Computed values

compound	symmetry	case	functional	remark	surface energy [J/m2]
AuPdSi2Sr (100) surface	I-4m2	8.7 Å film	HISS	doubtful: it includes the strain energy of another functional's geometry	1.02